Calculated properties

At the r2SCAN meta-GGA level, the neutral $\mathrm{P_{As}}$ defect in rhombohedral Al$_{4}$N$_{2}$PAs (space group R3m) (cell size N$_{atoms}$ = 32) shows a density of states within about 0.4 eV of the Fermi level of 0.066 states/eV per atom.
According to HSE06 hybrid DFT, triclinic LaAg$_{9}$Zn$_{3}$ (space group P$\bar{1}$) has a density of states within about 0.4 eV of the Fermi level of 0.342 states/eV per atom.
According to HSE06 hybrid DFT, a neutral Ar interstitial in KCu2TaSe4 (space group Pm) (32-atom cell) has a calculated widest gap near the Fermi level of 2.617 eV and a calculated gap between filled and empty levels of 2.617 eV.
At the r²SCAN+rVV10 level, orthorhombic La$_{2}$Fe$_{2}$CoPtB$_{4}$ (space group C222) shows a calculated band gap of 0.0 eV.
At the optPBE-vdW level, rhombohedral Ti$_{2}$AlC (space group R$\bar{3}$m) shows a density of states within about 0.4 eV of the Fermi level of 0.451 states/eV per atom.
According to HSE06 hybrid DFT, the (010) surface of PbSnS2 (space group Pmmn) (11.7 Å film) (remark: doubtful: it includes the strain energy of another functional's geometry) has a surface energy of 0.0 J/m².
At the DFT (PBEsol) level, the neutral $\mathrm{O_{i}}$ defect in orthorhombic Zr$_{4}$AlN$_{2}$ (space group Cmcm) (28-site supercell, all Δμ = 0 relative to the elemental phases) (remark: doubtful: it relaxed to a cell whose proportions differ from the given one's by over 8%) shows a formation energy of -3.7 eV.
According to r²SCAN+rVV10, the neutral $\mathrm{V_{Sr}}$ defect in rhombohedral Ba$_{2}$SrZn$_{2}$Ga$_{2}$ (space group R$\bar{3}$m) (cell size N$_{atoms}$ = 28) has a density of states within about 0.4 eV of the Fermi level of 0.817 states/eV per atom.
According to r2SCAN meta-GGA, the neutral $\mathrm{W_{Ti}}$ defect (12-fold site) in tetragonal Ti$_{4}$WIn$_{3}$ (space group P4/mmm) (cell size N$_{atoms}$ = 32) has a density of states within about 0.4 eV of the Fermi level of 0.713 states/eV per atom.
At the r²SCAN+SOC level, La substituting for Ba in BaCaZnSe3 (space group Cmcm) (1 in 6) (remark: doubtful: it includes the strain energy of another functional's geometry) shows a substitution energy of 1.3 eV.
According to r2SCAN meta-GGA, Ga6AlSb7 (space group Imm2) has a calculated widest gap near the Fermi level of 0.593 eV and a calculated gap between filled and empty levels of 0.593 eV.
According to HSE06 hybrid DFT, orthorhombic LiAlSnSe$_{4}$ (space group Imma) has a calculated band gap of 1.0 eV.
According to DFT (PBEsol), a (001)-oriented monoclinic Sc$_{2}$NO surface (space group C2/c) (4.4 Å thick film) has a density of states within about 0.2 eV of the Fermi level of 0.457 states/eV per atom.
According to HISS, a (10$\bar{1}$0)-oriented rhombohedral Sc$_{4}$IrCu$_{2}$Al surface (space group R$\bar{3}$m) (4.0 Å thick film) has a calculated band gap of 0.0 eV.
At the HSE06 hybrid DFT level, the (100) surface of NbAsO5 (space group P4/n) (9.9 Å film) shows a calculated band gap of 3.9 eV.
At the GAM level, Cd substituting for Sc (site 1 of 2) in MgSc2SnN4 (space group Pmm2) (1 in 8) (remark: doubtful: the moment doesn't fit the electron count, so bands are partly filled on this k-mesh) shows a net spin moment of the cell of 0.630 μB and a largest spin moment on one atom of 0.103 μB.
At the SevenNet-0 (machine-learned potential) level, a (110)-oriented cubic CrMnIrSi surface (space group F$\bar{4}$3m) (4.1 Å thick film) shows a surface energy of 1.5 J/m².
At the r2SCAN meta-GGA level, a (100)-oriented tetragonal CsNaHgTe$_{2}$ surface (space group I$\bar{4}$m2) (7.1 Å thick film) shows a calculated smallest direct gap of 0.578 eV.
At the GAM level, monoclinic ordered Ba$_{2}$Al$_{0.5}$In$_{0.5}$SnAs (space group Pm) shows a calculated band gap of 0.0 eV.
At the r2SCAN meta-GGA level, a (100)-oriented tetragonal Pt$_{2}$PdNi$_{6}$ surface (space group P4$_{2}$/mnm) (7.7 Å thick film) shows a magnetic moment of 0.7 μB per atom.
According to DFT (PBEsol), triclinic ordered Ba$_{1.5}$Ca$_{0.5}$WO$_{3}$F$_{4}$ (space group P1) (remark: doubtful) has a hole mass (harmonic mean over directions) of 4.618 m_e.
At the BEEF-vdW level, monoclinic YFe$_{2}$O$_{4}$ (space group P2/m) shows a largest spin moment on one atom of 3.618 μB.
At the r2SCAN meta-GGA level, the $\mathrm{I_{Se}}$ defect in tetragonal Cs$_{4}$KCuO$_{2}$Se (space group P4/mmm) (1 out of 4) (remark: doubtful: the moment doesn't fit the electron count, so bands are partly filled on this k-mesh) shows a calculated widest gap near the Fermi level of 0.712 eV and a calculated gap between filled and empty levels of 0.000 eV.
According to DFT (PBEsol), a (001)-oriented monoclinic MnAu$_{8}$Cu$_{2}$ surface (space group C2/m) (12.1 Å thick film) has a magnetic moment of 0.4 μB per atom.